{"formula": "TeO2 glass", "case": "reaction Te-O + NH3 → Te-NH2 + H-O of one molecule with one Te-O bond, a single 2.12 Å bond, picked for its low product energy, between the attacked Te (bound to 4 O) and the leaving O (bound to 2 Te, bond angle 141°)", "xc": "r²SCAN+rVV10", "remark": "a learned potential made the glass", "theoretical band gap E_g at Γ of the pristine host (no molecule present) [eV]": 3.04, "theoretical Γ-point electronic gap of the cell in the initial state (molecule in place, not yet reacted) [eV]": 2.86, "theoretical Γ-point band gap of the product supercell [eV]": 2.98}
{"formula": "the reaction TiF4* + Si* → TiF3* + SiF* on Si/Ti-terminated C54-TiSi2(131) (axes a < b < c)", "xc": "rev-vdW-DF2", "d(Ti–F) at the transition state for the bond being cleaved [Å]": 3.51, "fluorine-silicon distance in the activated complex (bond being formed) [Å]": 2.34, "modulus of the imaginary harmonic frequency of the transition structure on a rigid slab [cm-1]": 106, "Q_ads^TS (Bader, net) [e]": -0.63, "ZPE correction to E_a,fwd [eV]": -0.02}
{"formula": "aqueous reaction NH2OH + H14Si9 (SMILES [SiH2]1[SiH]2[SiH2][SiH]3[SiH2][SiH]1[SiH2][SiH]3[SiH2]2) → H15NOSi9 (SMILES NO[Si]12[SiH2][SiH]3[SiH2][SiH]([SiH2][SiH]1[SiH2]3)[SiH2]2) + H2", "case": "1 M undissociated species in pure water, implicit solvent only", "xc": "LC-ωPBE-D3(BJ)/SMD//B3LYP-D4", "remark": "checked against only a few measurements", "ΔG_rxn at 25 °C [kJ/mol]": -25.0}
{"formula": "N-doped 2H-MoTe2 (P63/mmc) with 1% of Te sites substituted (2.6×10²⁰ cm⁻³)", "case": "periodically doped bulk layered solid, neutral dopants, cell held at the pristine r2SCAN+rVV10 size and shape, no spin-orbit interaction", "xc": "LAK on r²SCAN+rVV10 geometries", "remark": "not checked against measurements", "energy of the conduction valley at K relative to the band edge in the undoped host [eV]": 0.171, "change in the K-point conduction valley energy measured from the band edge due to doping [eV]": -0.053, "depth of the K valence valley below the VBM, undoped host [eV]": 0.025}
{"formula": "the transition state of the gas-phase protolysis Ti(CH3O)2Cl2 + CH3OH → Ti(CH3O)3Cl + HCl", "case": "singlet path", "xc": "ωB97X-D3(BJ)", "bond-forming H···Cl distance [Å]": 1.53, "Mayer bond order of the incipient H···Cl bond": 0.56}
{"formula": "clean (001) face of HfO2 in the monoclinic phase", "case": "surface Hf atom (bonded to 4 O, and to Cl of the adsorbate; 0.9 Å below the adsorbate-free surface's top heavy atom) beside intact adsorbed SiMe3Cl, coverage = 0.95/nm2", "xc": "r²SCAN+rVV10", "remark": "the surface is metastable, as it has a lower form; at best metastable, as a reacted form is lower; a bond of the surface opens", "smallest bonded Hf–O distance [Å]": 1.91, "d_max(Hf–O) [Å]": 2.07, "bond length between surface Hf and adsorbate Cl [Å]": 2.62}
{"formula": "Ta adatom on W(100)", "xc": "r²SCAN+rVV10", "remark": "this method missed its lab check on metal adatoms; the program warned about an electronic state; the slab's magnetism may be an artefact", "E_ads (vs. isolated atom, negative = bound) [eV]": -8.282}
{"formula": "As vacancy with added F near the interface of Al2O3 on cation-terminated In0.5Ga0.5As(001)", "case": "7.9 Å from interface 1 into the In0.5Ga0.5As, whose upper (001) face is cation-terminated and abuts Al2O3", "xc": "HSE06 hybrid DFT", "remark": "one site in one model; one charge is only metastable; this method missed its lab check", "Fermi level position above the In0.5Ga0.5As VBM where the stable charge state changes between +2 and +1 [eV]": 0.59, "Fermi level position above the In0.5Ga0.5As VBM where the stable charge state changes between +1 and 0 [eV]": -0.03}
{"formula": "otherwise clean GaSb(110)", "case": "reaction AsH3(g) + Cl* → AsH2* + HCl(g) (exchange with a surface group; the molecule's H atom bonds to the surface group's Cl atom, and the rest of the molecule stays on the surface) at a surface Ga atom, a neighbouring Sb bears H, 1.58 nm² cell", "xc": "r²SCAN+rVV10", "remark": "not checked against measurements", "E_a from the adsorbed state [eV]": 0.84, "transition state energy with respect to the isolated reactants [eV]": 0.05, "activation energy of the reverse reaction starting from the adsorbed products [eV]": 0.05, "maximum uphill energy along the full pathway through desorption, from any state to any later one [eV]": 1.35}
{"formula": "Q³ α-cristobalite SiO2(101) surface (4.9 SiOH nm⁻²)", "case": "band of the rock of CH3 bonded to O (2 modes per cell) at the reacting site after the step O-HfCl3* + MeOH → O-HfCl2(OMe)* + HCl (earlier: HfCl4 binds at O-H and loses Cl as HCl), 1.6 nm² per periodic cell", "xc": "r²SCAN+rVV10", "remark": "such values missed their lab check in r2SCAN+rVV10; the product may have lower forms", "intensity-weighted ⟨ν̃_harm⟩ [cm-1]": 1180, "ω_harm (D in place of H) [cm-1]": 911}
{"formula": "(0001) surface of β-Si3N4 with OH and NH coverages of 6.0 and 6.0 nm⁻²", "case": "C atom (in C8H25HfN4; bonded to 3 H and N; C-N 1.48 Å; one of 2 alike) of reacted Hf(NMe2)4 (turned into C8H25HfN4 (with H from the slab, on O)), coverage = 0.67/nm2", "xc": "PBEsol ΔSCF on r²SCAN+rVV10 geometries", "remark": "not checked against measurements; the surface is metastable, as it has a lower form; other products may be lower", "C 1s core-level shift (CLS) vs. C bonded to 3 H and N in gas-phase TDMAH, averaged over 8 such atoms [eV]": 0.44}
{"formula": "a C dangling bond (backed by three Si) near the interface of SiO2 on the polar faces of 4H-SiC (model 4)", "case": "0.9 Å into the 4H-SiC from interface 2, the C face, (000-1), of 4H-SiC against SiO2", "xc": "r2SCAN meta-GGA", "remark": "one site in one model; the same calculation in HSE06 failed its lab check", "position of the 0/-1 charge transition level relative to the valence-band maximum of 4H-SiC [eV]": 1.37}